Relaxed structures from a DFT study of these cases:
- P on Si's site with added H near the interface of SiO2 on Si(001) (model 3)
- P on Si's site near the interface of SiO2 on Si(001) (model 3)

They can include metastable forms and reference structures, such as a clean host or a free molecule. Learned potentials proposed many of the starting structures, and made any amorphous part.

A periodic cell (H7O69PSi132, charge +1, net moment 1 μB), relaxed in r2SCAN:
209
Lattice="10.8886 0 0 0 10.8886 0 0.5359 0.1607 30.0152" pbc="T T T"
O 8.314 2.685 0.241
O 2.807 8.174 0.151
Si 4.383 4.094 0.621
Si 1.651 7.085 0.604
Si 3.925 9.298 0.622
Si 1.274 1.269 0.71
Si 9.126 9.082 0.737
Si 7.24 1.546 0.767
Si 9.426 3.758 0.824
Si 7.441 7.359 0.766
Si 2.809 5.393 1.847
Si 5.567 8.191 1.942
Si 2.818 0.013 1.965
Si 5.659 2.75 2.043
Si 8.311 5.498 1.963
Si 0.078 8.187 1.962
Si 8.288 10.825 2.092
Si 0.038 2.605 2.171
Si 4.217 1.363 3.323
Si 1.481 4.068 3.321
Si 4.211 6.742 3.26
Si 1.444 9.544 3.342
Si 6.97 4.138 3.391
Si 9.704 6.767 3.372
Si 6.831 9.545 3.408
Si 9.623 1.245 3.51
Si 2.838 8.127 4.634
Si 2.845 2.714 4.688
Si 0.151 5.41 4.736
Si 5.545 5.442 4.716
Si 8.268 8.142 4.686
Si 8.28 2.711 4.753
Si 0.131 10.822 4.812
Si 5.52 10.906 4.765
Si 1.493 1.348 6.085
Si 6.906 1.366 6.112
Si 9.671 4.046 6.095
Si 4.195 4.07 6.074
Si 1.507 6.789 6.069
Si 6.918 6.793 6.073
Si 4.16 9.491 6.06
Si 9.617 9.467 6.108
Si 8.285 5.412 7.421
Si 5.543 8.149 7.426
Si 11.003 8.117 7.439
Si 2.822 10.855 7.438
Si 5.547 2.722 7.452
Si 11.02 2.685 7.463
Si 2.846 5.426 7.452
Si 8.272 10.863 7.454
Si 4.185 1.342 8.779
Si 9.65 1.322 8.826
Si 1.494 4.045 8.816
Si 6.93 4.067 8.806
Si 4.207 6.79 8.823
Si 9.649 6.75 8.792
Si 1.457 9.495 8.803
Si 6.888 9.506 8.802
Si 8.264 8.112 10.115
Si 5.517 10.887 10.144
Si 2.864 2.684 10.18
Si 8.275 2.692 10.169
Si 5.583 5.425 10.176
Si 11.005 5.391 10.157
Si 2.828 8.157 10.173
Si 11.005 10.84 10.192
Si 1.515 1.312 11.538
Si 6.871 1.341 11.51
Si 9.651 4.037 11.535
Si 4.243 4.05 11.542
Si 1.491 6.738 11.506
Si 6.924 6.8 11.547
Si 9.595 9.448 11.488
Si 4.162 9.564 11.535
Si 11.039 2.672 12.848
Si 10.933 8.042 12.811
Si 5.547 8.213 12.837
Si 8.182 10.79 12.804
Si 5.581 2.697 12.948
Si 2.899 5.423 12.878
Si 8.308 5.426 12.896
Si 2.84 10.882 12.994
Si 9.573 1.264 14.035
Si 1.542 4.029 14.196
P 6.958 4.129 14.236
Si 4.235 6.882 14.204
Si 1.348 9.4 14.157
Si 9.665 6.739 14.335
Si 6.873 9.493 14.299
Si 4.225 1.385 14.437
Si 8.365 2.719 15.363
Si 10.81 10.737 15.412
Si 2.706 8.075 15.511
Si 11.107 5.343 15.601
Si 5.779 5.796 15.595
Si 8.285 8.154 15.627
Si 3.018 2.968 15.72
Si 5.518 10.8 15.773
O 1.046 0.84 16.089
H 7.345 1.958 16.135
Si 10.05 3.612 16.729
Si 4.277 4.571 16.789
Si 1.812 6.451 16.945
Si 3.872 9.52 16.853
Si 9.391 9.683 16.953
Si 0.785 1.992 17.197
O 2.288 2.623 17.205
Si 6.959 7.09 17.235
O 3.097 5.545 17.431
H 3.051 10.438 17.695
O 8.268 10.69 17.661
Si 6.757 0.371 17.767
O 5.107 3.804 17.969
H 9.636 3.978 18.092
Si 5.387 8.479 18.221
O 10.098 8.886 18.192
O 1.131 7.053 18.299
O 11.173 1.233 18.532
O 6.751 1.81 18.512
Si 6.325 3.345 18.905
O 7.574 4.385 18.863
O 9.573 6.377 18.987
Si 10.665 7.591 18.99
O 5.98 10.158 18.983
Si 7.993 5.959 19.128
O 4.951 7.599 19.523
Si 10.928 1.29 20.124
O 5.765 3.329 20.405
O 9.343 1.263 20.509
O 11.051 8.125 20.469
O 0.675 2.677 20.622
Si 5.641 10.597 20.614
O 4.654 0.961 20.66
O 7.68 6.256 20.7
O 0.686 10.809 20.725
O 3.212 3.064 21.073
Si 4.641 7.768 21.11
Si 4.682 2.483 21.249
O 7.053 10.994 21.221
O 4.935 9.354 21.341
O 1.586 5.082 21.375
O 3.121 7.329 21.414
Si 10.912 9.468 21.369
Si 8.603 0.309 21.596
Si 1.722 3.459 21.567
O 9.32 9.748 21.56
O 5.603 6.886 22.04
Si 7.043 6.157 22.194
Si 2.383 6.166 22.283
O 6.925 4.617 22.685
O 5.218 2.541 22.768
O 0.722 9.246 22.794
O 8.695 0.961 23.052
O 1.383 2.961 23.058
O 3.511 5.314 23.079
O 7.864 6.982 23.314
O 1.433 6.819 23.398
Si 6.182 3.526 23.637
H 1.81 3.362 23.825
Si 0.714 8.145 23.975
O 10.113 7.74 24.374
Si 8.065 1.214 24.516
O 7.201 2.585 24.457
Si 3.881 5.143 24.642
O 5.279 4.345 24.695
Si 8.641 7.226 24.72
O 7.149 10.813 24.919
O 1.466 8.746 25.247
O 2.671 4.245 25.26
O 4.017 6.583 25.34
O 9.307 1.425 25.522
O 8.709 5.813 25.521
O 7.962 8.382 25.636
O 5.436 8.812 25.715
Si 6.874 9.552 25.917
H 2.915 10.671 26.003
O 0.747 2.678 26.147
Si 4.54 7.655 26.439
Si 2.196 9.488 26.485
Si 10.148 2.224 26.645
Si 2.022 3.568 26.586
O 9.348 3.6 26.979
Si 8.969 5.181 26.995
O 3.26 8.403 27.093
O 3.141 2.627 27.266
O 5.321 4.134 27.416
O 6.924 10.165 27.419
O 5.407 6.817 27.53
O 1.633 4.764 27.588
O 1.093 9.953 27.575
O 5.365 1.425 27.735
O 10.192 6.019 27.68
O 7.613 5.36 27.846
O 10.343 1.179 27.874
Si 4.572 2.809 27.993
Si 6.028 5.431 28.106
Si 6.142 0.21 28.489
Si 0.577 5.511 28.554
Si 11.003 10.756 28.583
O 9.893 9.725 29.175
O 1.374 6.708 29.288
H 7.686 7.288 29.348
O 5.088 10.167 29.295
O 7.205 0.904 29.48
O 4.386 3.106 29.577
O 10.897 4.43 29.604
H 2.334 2.348 29.71
O 5.754 5.341 29.709
O 0.915 0.323 29.908

A periodic cell (H7O69PSi132, charge +2), relaxed in HSE06:
209
Lattice="10.8886 0 0 0 10.8886 0 0.5359 0.1607 30.0152" pbc="T T T"
O 2.815 8.178 0.183
O 8.31 2.699 0.276
Si 4.397 4.104 0.625
Si 1.662 7.086 0.623
Si 3.931 9.301 0.647
Si 1.282 1.271 0.723
Si 7.242 1.553 0.785
Si 9.426 3.767 0.85
Si 7.454 7.37 0.798
Si 9.142 9.093 0.76
Si 2.826 5.403 1.862
Si 2.816 0.013 1.985
Si 8.316 5.508 1.992
Si 0.087 8.192 1.98
Si 5.575 8.199 1.963
Si 5.66 2.758 2.057
Si 8.294 10.835 2.108
Si 0.043 2.607 2.183
Si 4.216 1.373 3.334
Si 1.488 4.077 3.325
Si 4.218 6.753 3.276
Si 6.967 4.151 3.406
Si 9.71 6.779 3.389
Si 1.445 9.551 3.36
Si 6.836 9.558 3.42
Si 9.626 1.257 3.524
Si 2.844 8.138 4.643
Si 2.847 2.727 4.694
Si 0.161 5.42 4.74
Si 5.548 5.458 4.731
Si 8.273 8.157 4.693
Si 5.523 0.032 4.771
Si 8.282 2.726 4.76
Si 0.134 10.835 4.822
Si 1.494 1.364 6.09
Si 6.907 1.383 6.113
Si 4.196 4.083 6.078
Si 9.674 4.063 6.096
Si 1.512 6.801 6.072
Si 6.921 6.815 6.082
Si 4.163 9.506 6.063
Si 9.618 9.483 6.113
Si 8.288 5.429 7.417
Si 11.008 8.133 7.432
Si 5.547 8.176 7.433
Si 2.824 10.87 7.436
Si 5.547 2.737 7.45
Si 11.02 2.702 7.462
Si 2.849 5.442 7.451
Si 8.274 10.886 7.452
Si 9.649 1.342 8.824
Si 4.182 1.361 8.773
Si 1.492 4.065 8.81
Si 6.931 4.085 8.796
Si 4.209 6.809 8.816
Si 9.649 6.773 8.78
Si 1.457 9.511 8.794
Si 6.889 9.547 8.807
Si 11.003 5.417 10.142
Si 8.269 8.145 10.098
Si 2.857 2.699 10.167
Si 8.271 2.714 10.164
Si 5.586 5.442 10.161
Si 2.828 8.174 10.16
Si 5.514 10.926 10.155
Si 11.006 10.858 10.18
Si 1.512 1.326 11.528
Si 6.875 1.383 11.533
Si 4.233 4.075 11.519
Si 9.655 4.057 11.515
Si 1.486 6.762 11.489
Si 6.93 6.827 11.514
Si 9.594 9.478 11.478
Si 4.162 9.579 11.52
Si 11.03 2.686 12.835
Si 10.939 8.072 12.792
Si 5.552 8.228 12.814
Si 8.175 10.811 12.804
Si 2.879 5.425 12.852
Si 8.327 5.476 12.863
Si 5.551 2.754 12.975
Si 2.844 10.899 12.978
Si 9.548 1.307 14.033
Si 1.358 9.423 14.14
Si 1.534 4.031 14.178
P 6.959 4.221 14.232
Si 4.237 6.87 14.153
Si 9.684 6.761 14.314
Si 6.869 9.498 14.284
Si 4.213 1.392 14.442
Si 8.337 2.778 15.39
Si 10.796 10.756 15.408
Si 2.708 8.067 15.49
Si 11.11 5.348 15.574
Si 5.745 5.736 15.58
Si 8.273 8.143 15.603
Si 2.974 2.948 15.715
Si 5.511 10.792 15.757
O 1.022 0.84 16.112
H 7.294 2.031 16.14
Si 10.049 3.643 16.728
Si 4.244 4.52 16.785
Si 3.861 9.519 16.836
Si 1.809 6.447 16.925
Si 9.381 9.663 16.932
Si 0.756 1.997 17.212
O 2.252 2.633 17.205
Si 6.966 7.044 17.211
O 3.117 5.563 17.393
O 8.249 10.662 17.624
H 3.03 10.428 17.674
Si 6.746 0.345 17.752
O 5.111 3.776 17.939
H 9.647 4.027 18.087
Si 5.366 8.477 18.216
O 10.089 8.856 18.152
O 1.117 7.037 18.27
O 11.129 1.26 18.542
O 6.732 1.776 18.496
O 7.562 4.352 18.85
Si 6.311 3.312 18.9
O 5.982 10.091 18.949
O 9.561 6.368 18.972
Si 10.658 7.577 18.974
Si 7.997 5.916 19.137
O 4.954 7.576 19.497
Si 10.917 1.283 20.142
O 5.732 3.302 20.383
O 11.052 8.126 20.437
O 9.339 1.244 20.531
O 4.679 0.922 20.633
O 0.669 2.66 20.643
Si 5.648 10.549 20.605
O 7.687 6.211 20.699
O 0.69 10.796 20.699
O 3.202 2.994 21.093
Si 4.637 7.728 21.094
Si 4.679 2.437 21.248
O 7.073 10.917 21.176
O 4.924 9.315 21.314
O 1.602 5.043 21.387
O 3.124 7.283 21.391
Si 10.931 9.458 21.358
Si 8.604 0.273 21.607
Si 1.723 3.424 21.593
O 9.343 9.729 21.567
O 5.613 6.857 22.007
Si 7.045 6.125 22.2
Si 2.385 6.14 22.29
O 6.908 4.588 22.68
O 5.242 2.492 22.751
O 0.76 9.231 22.767
O 8.656 0.923 23.056
O 1.379 2.934 23.08
O 3.51 5.305 23.094
O 7.849 6.951 23.322
O 1.429 6.812 23.383
Si 6.175 3.493 23.637
H 1.786 3.338 23.853
Si 0.713 8.139 23.958
O 10.097 7.754 24.312
Si 8.063 1.201 24.532
O 7.2 2.568 24.458
O 5.257 4.294 24.686
Si 3.879 5.125 24.655
Si 8.647 7.225 24.714
O 7.152 10.81 24.955
O 1.441 8.732 25.242
O 2.66 4.251 25.278
O 4.05 6.562 25.342
O 9.32 1.436 25.507
O 8.751 5.825 25.526
O 7.969 8.381 25.629
O 5.448 8.797 25.739
Si 6.88 9.542 25.942
H 2.901 10.652 25.982
O 0.757 2.674 26.168
Si 4.543 7.641 26.447
Si 2.183 9.472 26.474
Si 10.152 2.223 26.645
Si 2.027 3.566 26.609
O 9.356 3.602 26.978
Si 8.987 5.185 26.999
O 3.249 8.385 27.072
O 3.158 2.635 27.277
O 5.35 4.124 27.428
O 6.922 10.155 27.445
O 5.395 6.805 27.548
O 1.635 4.749 27.62
O 1.09 9.944 27.57
O 10.206 6.012 27.698
O 5.369 1.422 27.765
O 7.624 5.379 27.834
O 10.336 1.165 27.862
Si 4.585 2.812 28.006
Si 6.043 5.428 28.112
Si 6.15 0.209 28.513
Si 0.584 5.508 28.578
Si 11.012 10.756 28.58
O 9.915 9.731 29.202
O 1.387 6.698 29.316
O 5.102 10.173 29.332
H 7.703 7.284 29.384
O 7.21 0.907 29.504
O 4.39 3.125 29.586
O 10.894 4.445 29.638
O 5.781 5.337 29.716
H 2.377 2.365 29.76
O 0.938 0.346 29.887

A periodic cell (H7O69PSi132, charge +1, net moment 1 μB), relaxed in HSE06:
209
Lattice="10.8886 0 0 0 10.8886 0 0.5359 0.1607 30.0152" pbc="T T T"
O 2.834 8.165 0.177
O 8.333 2.688 0.27
Si 4.411 4.107 0.637
Si 1.677 7.077 0.619
Si 3.948 9.289 0.641
Si 1.301 1.249 0.723
Si 9.156 9.082 0.749
Si 7.259 1.548 0.779
Si 9.453 3.752 0.843
Si 7.475 7.353 0.786
Si 2.839 5.397 1.865
Si 5.596 8.182 1.949
Si 8.342 5.491 1.98
Si 0.103 8.183 1.971
Si 2.838 10.886 1.982
Si 5.683 2.752 2.052
Si 8.309 10.822 2.096
Si 0.067 2.591 2.178
Si 4.242 1.357 3.323
Si 1.51 4.059 3.322
Si 4.243 6.738 3.269
Si 7 4.13 3.397
Si 9.734 6.762 3.377
Si 1.469 9.531 3.352
Si 6.858 9.537 3.407
Si 9.65 1.234 3.512
Si 2.867 8.119 4.635
Si 2.873 2.706 4.685
Si 8.311 2.7 4.75
Si 0.181 5.402 4.731
Si 5.577 5.433 4.714
Si 8.295 8.134 4.68
Si 0.158 10.812 4.81
Si 5.545 10.899 4.756
Si 1.522 1.339 6.075
Si 6.935 1.351 6.097
Si 9.703 4.036 6.083
Si 4.228 4.059 6.063
Si 1.537 6.778 6.059
Si 6.949 6.782 6.065
Si 4.19 9.485 6.05
Si 9.646 9.456 6.097
Si 0.162 2.676 7.447
Si 5.58 2.708 7.431
Si 2.88 5.418 7.43
Si 8.319 5.4 7.404
Si 0.144 8.107 7.422
Si 5.57 8.136 7.408
Si 2.85 10.846 7.423
Si 8.299 10.85 7.435
Si 4.22 1.331 8.753
Si 9.673 1.312 8.796
Si 1.537 4.034 8.787
Si 6.96 4.056 8.779
Si 9.688 6.733 8.77
Si 4.224 6.788 8.801
Si 1.484 9.486 8.781
Si 6.93 9.478 8.777
Si 2.902 2.679 10.149
Si 8.306 2.685 10.141
Si 5.603 5.415 10.131
Si 11.063 5.388 10.125
Si 8.301 8.082 10.097
Si 5.546 10.851 10.095
Si 2.842 8.146 10.159
Si 11.027 10.834 10.155
Si 6.916 1.291 11.445
Si 1.542 1.307 11.483
Si 9.718 4.022 11.481
Si 4.269 4.066 11.511
Si 1.518 6.728 11.511
Si 6.943 6.759 11.511
Si 9.64 9.427 11.451
Si 4.196 9.546 11.499
Si 11.096 2.669 12.82
Si 8.359 5.39 12.839
Si 10.95 8.033 12.817
Si 5.582 8.189 12.797
Si 8.222 10.761 12.755
Si 5.576 2.635 12.859
Si 2.933 5.417 12.892
Si 2.855 10.885 12.929
Si 9.667 1.198 13.959
P 7.182 3.81 14.003
Si 1.421 9.395 14.125
Si 1.556 4.043 14.204
Si 4.244 6.922 14.203
Si 6.874 9.501 14.231
Si 9.612 6.752 14.325
Si 4.199 1.401 14.368
H 6.491 5.002 15.243
Si 8.444 2.54 15.384
Si 10.89 10.709 15.379
Si 11.079 5.383 15.549
Si 2.786 8.158 15.537
Si 8.224 8.181 15.635
Si 5.552 10.871 15.644
Si 3.043 3.002 15.74
Si 5.565 6.068 15.922
O 1.032 0.871 16.092
Si 10.065 3.636 16.686
Si 7.219 1.156 16.849
Si 1.716 6.559 16.903
Si 3.967 9.642 16.89
Si 9.366 9.763 16.878
Si 4.119 4.669 16.964
Si 0.79 2.012 17.213
O 2.305 2.61 17.203
Si 6.905 7.302 17.388
O 8.32 10.941 17.359
O 2.84 5.542 17.514
H 3.047 10.614 17.536
H 9.508 4.003 17.997
O 6.755 2.097 18.086
O 4.941 4.011 18.194
O 0.989 7.279 18.155
O 9.895 9.016 18.23
O 11.146 1.277 18.543
Si 5.35 8.673 18.462
Si 6.281 3.428 18.874
O 7.486 4.521 18.893
O 9.525 6.453 18.948
Si 10.553 7.716 18.954
Si 7.952 6.062 19.179
O 5.898 9.975 19.293
O 4.77 7.614 19.576
Si 10.904 1.29 20.143
O 5.874 3.048 20.368
O 10.998 8.174 20.431
O 9.323 1.254 20.535
O 0.694 2.647 20.654
O 0.673 10.811 20.721
O 7.73 6.332 20.765
Si 5.616 10.475 20.814
O 4.583 0.817 20.883
O 3.275 3.059 20.99
Si 4.576 7.713 21.192
Si 4.701 2.385 21.261
O 1.583 5.015 21.423
Si 10.901 9.483 21.381
O 7.019 10.985 21.394
O 3.053 7.301 21.514
Si 8.583 0.315 21.648
Si 1.794 3.398 21.561
O 4.954 9.233 21.618
O 9.322 9.766 21.619
O 5.536 6.71 22.001
Si 7.024 6.132 22.218
Si 2.328 6.116 22.345
O 6.986 4.575 22.667
O 5.191 2.589 22.784
O 0.754 9.207 22.772
O 1.548 2.837 23.048
O 8.75 0.986 23.094
O 3.462 5.284 23.14
O 1.337 6.751 23.437
O 7.744 6.977 23.39
Si 6.198 3.529 23.633
H 1.976 3.244 23.806
Si 0.667 8.12 23.962
O 10.033 7.794 24.299
Si 8.074 1.218 24.535
O 7.186 2.569 24.467
O 5.332 4.393 24.689
Si 3.903 5.132 24.676
Si 8.605 7.24 24.736
O 7.17 10.809 24.936
O 2.736 4.198 25.313
O 1.393 8.695 25.262
O 4.017 6.577 25.365
O 8.761 5.838 25.543
O 9.291 1.443 25.568
O 7.952 8.378 25.689
O 5.436 8.817 25.741
Si 6.872 9.559 25.936
H 2.861 10.645 25.914
O 0.752 2.674 26.17
Si 4.53 7.662 26.449
Si 2.16 9.474 26.449
Si 2.026 3.558 26.616
Si 10.151 2.236 26.671
O 9.368 3.621 27.009
Si 8.977 5.198 27.014
O 3.242 8.417 27.073
O 3.116 2.621 27.346
O 5.298 4.139 27.438
O 6.914 10.183 27.434
O 1.613 4.773 27.583
O 5.379 6.824 27.556
O 1.091 9.97 27.56
O 10.178 6.028 27.745
O 5.358 1.437 27.774
O 7.596 5.371 27.825
O 10.351 1.191 27.901
Si 4.562 2.816 28.029
Si 6.017 5.439 28.109
Si 6.147 0.223 28.51
Si 0.583 5.51 28.576
Si 11.019 10.762 28.585
O 9.921 9.727 29.193
O 1.4 6.691 29.314
O 5.11 10.177 29.331
H 7.726 7.265 29.372
O 7.215 0.915 29.497
O 4.398 3.12 29.613
O 10.931 4.427 29.636
H 2.389 2.332 29.749
O 5.775 5.345 29.717
O 0.946 0.319 29.905

A periodic cell (H7O69PSi132), relaxed in HSE06:
209
Lattice="10.8886 0 0 0 10.8886 0 0.5359 0.1607 30.0152" pbc="T T T"
O 2.804 8.163 0.161
O 8.307 2.686 0.26
Si 1.653 7.075 0.617
Si 3.918 9.288 0.629
Si 1.265 1.249 0.724
Si 4.386 4.101 0.651
Si 9.122 9.075 0.724
Si 7.231 1.553 0.785
Si 9.43 3.74 0.846
Si 7.439 7.346 0.763
Si 2.801 5.389 1.856
Si 5.559 8.169 1.933
Si 8.303 5.484 1.959
Si 0.064 8.175 1.953
Si 2.802 10.878 1.97
Si 5.648 2.741 2.058
Si 8.274 10.808 2.081
Si 10.916 2.576 2.185
Si 4.201 1.345 3.314
Si 1.468 4.052 3.311
Si 4.198 6.727 3.255
Si 1.425 9.523 3.334
Si 6.962 4.125 3.387
Si 9.69 6.754 3.357
Si 6.817 9.526 3.39
Si 9.604 1.216 3.505
Si 2.815 8.105 4.613
Si 2.824 2.691 4.668
Si 8.258 2.682 4.734
Si 0.128 5.388 4.712
Si 5.519 5.412 4.697
Si 8.244 8.117 4.663
Si 5.498 10.88 4.74
Si 0.109 10.791 4.797
Si 1.48 6.766 6.036
Si 6.881 6.765 6.036
Si 4.134 9.466 6.027
Si 1.469 1.326 6.051
Si 6.881 1.334 6.083
Si 4.173 4.033 6.053
Si 9.645 4.021 6.059
Si 9.592 9.437 6.082
Si 5.514 2.669 7.425
Si 10.988 2.655 7.414
Si 2.817 5.402 7.402
Si 8.232 5.37 7.365
Si 5.507 8.116 7.383
Si 10.969 8.081 7.404
Si 2.79 10.826 7.393
Si 8.239 10.825 7.418
Si 4.159 1.276 8.749
Si 1.459 4.024 8.745
Si 9.581 6.713 8.719
Si 1.422 9.474 8.75
Si 9.614 1.295 8.768
Si 6.887 4.026 8.76
Si 4.16 6.767 8.774
Si 6.859 9.453 8.755
Si 8.227 2.637 10.112
Si 2.831 2.663 10.087
Si 10.923 5.348 10.051
Si 5.536 5.399 10.107
Si 2.775 8.132 10.122
Si 8.217 8.057 10.078
Si 5.482 10.784 10.111
Si 10.96 10.81 10.126
Si 6.848 1.244 11.44
Si 1.485 1.298 11.426
Si 4.195 4.025 11.449
Si 9.602 4.001 11.448
Si 1.354 6.734 11.374
Si 9.553 9.415 11.423
Si 6.886 6.721 11.51
Si 4.15 9.449 11.535
Si 10.974 2.619 12.74
Si 2.733 5.396 12.67
Si 5.578 2.661 12.81
Si 8.227 5.306 12.848
Si 10.858 8.025 12.774
Si 8.142 10.7 12.777
Si 5.511 8.051 12.894
Si 2.828 10.899 12.863
Si 9.547 1.218 13.964
Si 1.421 4.044 14.04
Si 1.338 9.465 14.005
P 6.858 4.007 14.134
Si 3.995 6.729 14.113
Si 4.203 1.406 14.287
Si 9.514 6.723 14.271
Si 6.798 9.441 14.306
Si 8.313 2.638 15.304
Si 10.853 10.747 15.338
Si 2.725 8.241 15.362
Si 3.038 3.103 15.479
Si 11.035 5.403 15.462
Si 8.157 8.079 15.706
Si 5.546 10.936 15.689
Si 4.141 5.158 15.867
O 1.048 0.84 16.081
Si 10.048 3.626 16.572
H 7.284 4.458 16.635
Si 1.725 6.646 16.71
Si 4.01 9.551 16.816
Si 9.382 9.706 16.84
Si 7.304 1.206 16.896
O 2.362 2.76 16.973
O 3.031 5.708 17.007
Si 0.874 2.085 17.104
Si 6.064 5.194 17.075
O 8.367 10.913 17.335
H 3.079 10.416 17.595
Si 7.075 7.186 17.665
H 9.554 4.017 17.903
O 1.162 7.248 18.109
O 7.031 2.117 18.228
O 10.026 8.98 18.167
O 5.575 4.348 18.411
Si 5.375 8.58 18.444
O 0.454 1.42 18.522
Si 10.777 7.76 18.944
Si 6.705 3.439 19.116
O 9.821 6.467 19.162
O 5.824 9.966 19.218
O 7.981 4.439 19.356
Si 8.276 6.057 19.447
O 4.702 7.622 19.594
Si 11.055 1.4 20.109
O 0.4 8.331 20.361
O 9.467 1.327 20.497
O 6.083 2.955 20.502
O 0.808 2.759 20.652
O 0.838 10.947 20.744
Si 5.706 10.462 20.756
O 4.678 0.798 20.955
O 3.422 3.087 20.958
O 8.001 6.427 21.008
Si 4.656 7.726 21.208
O 7.164 10.965 21.196
Si 4.816 2.37 21.304
O 1.742 5.077 21.406
Si 11.079 9.588 21.351
Si 1.949 3.461 21.537
O 9.486 9.829 21.541
Si 8.696 0.35 21.552
O 3.141 7.403 21.649
O 5.146 9.214 21.629
O 5.611 6.653 21.931
Si 7.093 6.162 22.319
Si 2.408 6.172 22.388
O 7.056 4.599 22.757
O 0.835 9.26 22.788
O 5.214 2.614 22.853
O 8.736 0.993 23.028
O 1.709 2.883 23.021
O 3.524 5.328 23.197
O 1.342 6.765 23.436
O 7.636 7.044 23.557
Si 6.241 3.543 23.686
H 2.13 3.282 23.786
Si 0.68 8.145 23.945
O 10.027 7.833 24.24
Si 8.109 1.204 24.493
O 7.226 2.558 24.498
Si 3.951 5.143 24.727
O 5.38 4.404 24.751
Si 8.635 7.287 24.8
O 7.221 10.79 24.918
O 2.774 4.203 25.337
O 1.379 8.673 25.285
O 4.043 6.585 25.421
O 9.346 1.423 25.507
O 8.825 5.869 25.57
O 8.047 8.421 25.801
O 5.503 8.802 25.752
H 2.824 10.663 25.876
Si 6.922 9.574 25.958
O 0.756 2.679 26.141
Si 2.158 9.485 26.442
Si 4.566 7.686 26.478
Si 10.16 2.228 26.635
Si 2.019 3.562 26.612
O 9.365 3.606 26.981
Si 8.973 5.182 27.025
O 3.279 8.471 27.067
O 3.082 2.615 27.365
O 6.913 10.231 27.438
O 5.239 4.163 27.456
O 1.582 4.776 27.569
O 5.39 6.849 27.606
O 1.097 9.972 27.564
O 5.331 1.454 27.772
O 7.57 5.332 27.8
O 10.143 6.008 27.803
O 10.346 1.185 27.868
Si 4.528 2.825 28.043
Si 6.002 5.439 28.127
Si 6.118 0.242 28.513
Si 0.569 5.492 28.594
Si 11.003 10.76 28.572
O 9.898 9.724 29.166
O 1.388 6.683 29.306
H 7.688 7.262 29.348
O 5.083 10.179 29.317
O 7.177 0.933 29.502
O 4.368 3.116 29.625
O 10.943 4.396 29.653
O 5.776 5.326 29.735
H 2.35 2.337 29.752
O 0.909 0.323 29.899
